Calculated properties

clean W(110), reaction [C5H4N]* + HfCp2Me2 → Me* + [C5H4N]Hf(C5H5)2Me* (HfCp2Me2 = bis(cyclopentadienyl)dimethylhafnium) at a full inhibitor layer of pyridine (bound by pyridine → C5H4N* + ½ H2; 4.7 per nm²), 1.48 nm² surface unit cell, gas-phase pressure of 10 Pa; transition-state theory on r2SCAN+rVV10 (remark: not checked against measurements; a higher saddle may lie on the way; from a constrained structure, not a true saddle; the product can fall back, so it assumes a further step that takes 1 s; with estimated vibrations); log10 of net reaction events per site per second at 150 °C, disregarding competing reactions: -31.0; log10 of net reaction events per site per second at 250 °C, disregarding competing reactions: -28.2; log10 of net reaction events per site per second at 350 °C, disregarding competing reactions: -26.3
SiOCH, modeled as methylated amorphous SiO₂ with 2.8 Si-CH₃ and 1.4 OH per nm², reaction O-H* + Ru(tmm)(CO)3 → O-Ru(CO)3(tmm·H)* (Ru(tmm)(CO)3 = tricarbonyl(trimethylenemethane)ruthenium) at a full inhibitor layer of butyltrihydroxysilane (bound by Si(nBu)(OH)3 → SiC4H11O3* + H*; 2.8 per nm²), 1.45 nm² surface unit cell, gas-phase pressure of 10 Pa; transition-state theory on HSE06-D3(BJ)//r2SCAN+rVV10 (remark: not checked against measurements; from a constrained structure, not a true saddle; one patch of a glass that a learned potential made; the product can fall back, so it assumes a further step that takes 1 s; the slab may have a lower form; the true top may be higher; with estimated vibrations); log10 of net reaction events per site per second at 150 °C, disregarding competing reactions: -26.9; log10 of net reaction events per site per second at 250 °C, disregarding competing reactions: -24.4; log10 of net reaction events per site per second at 350 °C, disregarding competing reactions: -22.7
a-Si₃N₄ with an areal density of 4.3 per nm² for NH₂ and 4.3 per nm² for NH, reaction [C6H4N3]* + Mo(CO)6 → [C6H4N3]Mo(CO)5* + CO at a full inhibitor layer of benzotriazole (bound by benzotriazole + NH2* → C6H4N3* + NH3; 3.4 per nm²), less one molecule per cell,, 1.16 nm² surface unit cell, gas-phase pressure of 10 Pa; transition-state theory on ωB97M-V//r2SCAN+rVV10 (remark: not checked against measurements; an unconfirmed saddle; its edge-sharing tetrahedra may be unusually reactive; one patch of a glass that a learned potential made; the separated products may be too high; the slab has a lower form; with estimated vibrations); log10 of net reaction events per site per second at 150 °C, disregarding competing reactions: -6.3; log10 of net reaction events per site per second at 250 °C, disregarding competing reactions: -5.1; log10 of net reaction events per site per second at 350 °C, disregarding competing reactions: -4.2
clean Mo(110), reaction MoO2Cl2 → MoO2Cl* + Cl* at a full inhibitor layer of acetylacetone (enol) (bound by Hacac → C5H7O2* + ½ H2; 3.3 per nm²), less one molecule per cell,, 1.54 nm² surface unit cell, gas-phase pressure of 10 Pa; transition-state theory on optB88-vdW//r2SCAN+rVV10 (remark: not checked against measurements; from a constrained structure, not a true saddle; its electronic state is in doubt; the product can fall back, so it assumes a further step that takes 1 s; with estimated vibrations); log10 of net reaction events per site per second at 250 °C, disregarding competing reactions: -5.3; log10 of net reaction events per site per second at 400 °C, disregarding competing reactions: -4.1; log10 of net reaction events per site per second at 550 °C, disregarding competing reactions: -3.4
clean (100) surface of TiN, reaction SiPh(OMe)3 → SiPh(OMe)2* + OMe* (SiPh(OMe)3 = trimethoxy(phenyl)silane), 1.16 nm² surface unit cell, gas-phase pressure of 10 Pa; transition-state theory on optB88-vdW//r2SCAN+rVV10 (remark: r2SCAN+rVV10 missed its lab check on sticking probabilities; crowded by its periodic images; the product can fall back, so it assumes a further step that takes 1 s); log10 of net reaction events per site per second at 150 °C, disregarding competing reactions: -2.8; log10 of net reaction events per site per second at 250 °C, disregarding competing reactions: -1.9; log10 of net reaction events per site per second at 350 °C, disregarding competing reactions: -2.1; log10 of net reaction events per site per second at 450 °C, disregarding competing reactions: -4.0
clean Cu(111), reaction Ru(EtCp)2 → C14H17Ru* + H* (by C-H scission; Ru(EtCp)2 = bis(ethylcyclopentadienyl)ruthenium) at a full inhibitor layer of 2,2,6,6-tetramethyl-3,5-heptanedione (enol) (bound by Hthd → C11H19O2* + ½ H2; 1.3 per nm²), 1.48 nm² surface unit cell, gas-phase pressure of 10 Pa; transition-state theory on optB88-vdW//r2SCAN+rVV10 (remark: not checked against measurements; assumes that the H is carried off; the inhibitors move aside, over an unknown barrier; with estimated vibrations); log10 of net reaction events per site per second at 150 °C, disregarding competing reactions: -7.5; log10 of net reaction events per site per second at 250 °C, disregarding competing reactions: -6.2; log10 of net reaction events per site per second at 350 °C, disregarding competing reactions: -5.2
a-Al₂O₃ (7.2 OH/nm²), reaction Ti(NMe2)4 → TiC8H24N4(H)* (in which the surface's O-H bond parts, with what it took from the surface in brackets; Ti(NMe2)4 = tetrakis(dimethylamido)titanium), 1.11 nm² surface unit cell, gas-phase pressure of 10 Pa; transition-state theory on rev-vdW-DF2//r2SCAN+rVV10 (remark: this method missed its lab check on sticking probabilities; no saddle was found; one patch of a glass that a learned potential made; the product can fall back, so it assumes a further step that takes 1 s; the slab has a lower form); log10 of net reaction events per site per second at 150 °C, disregarding competing reactions: 2.0; log10 of net reaction events per site per second at 250 °C, disregarding competing reactions: -1.9; log10 of net reaction events per site per second at 350 °C, disregarding competing reactions: -4.6; log10 of net reaction events per site per second at 450 °C, disregarding competing reactions: -6.4
clean Ru(0001), reaction Ru(EtCp)2 → C14H17Ru* + H* (by C-H scission; Ru(EtCp)2 = bis(ethylcyclopentadienyl)ruthenium) at a full inhibitor layer of hexanethiol (bound by HexSH → C6H13S* + ½ H2; 5.7 per nm²), less one molecule per cell,, 1.57 nm² surface unit cell, gas-phase pressure of 10 Pa; transition-state theory on rev-vdW-DF2//r2SCAN+rVV10 (remark: not checked against measurements; assumes that the H is carried off; with estimated vibrations); log10 of net reaction events per site per second at 150 °C, disregarding competing reactions: -14.9; log10 of net reaction events per site per second at 250 °C, disregarding competing reactions: -12.3; log10 of net reaction events per site per second at 350 °C, disregarding competing reactions: -10.6
a-Ta₂O₅ (4.7 OH/nm²), reaction [C5H7O2]* + HfCl4 → Cl* + [C5H7O2]HfCl3* at a full inhibitor layer of acetylacetone (enol) (bound by Hacac + OH* → C5H7O2* + H2O; 3.1 per nm²), 1.27 nm² surface unit cell, gas-phase pressure of 10 Pa; transition-state theory on r2SCAN+rVV10 (remark: not checked against measurements; from a constrained structure, not a true saddle; in the adsorbed product the ligand only bridges to the surface; one patch of a glass that a learned potential made; the product can fall back, so it assumes a further step that takes 1 s; the slab has a lower form; the top may be a constrained point on the way into the layer; with estimated vibrations); log10 of net reaction events per site per second at 150 °C, disregarding competing reactions: -7.8; log10 of net reaction events per site per second at 250 °C, disregarding competing reactions: -6.3; log10 of net reaction events per site per second at 350 °C, disregarding competing reactions: -5.3
a-HfO₂ (6.7 OH/nm²), reaction Hf(NMe2)4 → HfC8H24N4(H)* (in which the surface's O-H bond parts, with what it took from the surface in brackets; Hf(NMe2)4 = tetrakis(dimethylamido)hafnium) at a full inhibitor layer of hexanethiol (bound by HexSH + OH* → C6H13S* + H2O; 4.2 per nm²), less one molecule per cell,, 1.19 nm² surface unit cell, gas-phase pressure of 10 Pa; transition-state theory on optB88-vdW//r2SCAN+rVV10 (remark: not checked against measurements; from a constrained structure, not a true saddle; one patch of a glass that a learned potential made; the product can fall back, so it assumes a further step that takes 1 s; the reference layer relaxed to a lower form; the top may be a constrained point on the way into the layer; with estimated vibrations); log10 of net reaction events per site per second at 150 °C, disregarding competing reactions: -6.7; log10 of net reaction events per site per second at 250 °C, disregarding competing reactions: -9.4; log10 of net reaction events per site per second at 350 °C, disregarding competing reactions: -11.2
Cu2O(100) with 5.6 bridging OH per nm² (a model of copper's native oxide), reaction C3H9Si* + H2O → C3H10OSi + H* at a full inhibitor layer of (dimethylamino)trimethylsilane (bound by SiMe3(NMe2) + H* → SiC3H9* + C2H7N; 2.8 per nm²), 1.43 nm² cell, gas at 10 Pa; transition-state theory on rev-vdW-DF2//r2SCAN+rVV10 (remark: r2SCAN+rVV10 missed its lab check on layers' densities and losses; with estimated vibrations); log10 of net reaction events per site per second at 150 °C, disregarding competing reactions: -11.6; log10 of net reaction events per site per second at 250 °C, disregarding competing reactions: -8.7; log10 of net reaction events per site per second at 350 °C, disregarding competing reactions: -6.8; log10 of net reaction events per site per second at 450 °C, disregarding competing reactions: -5.4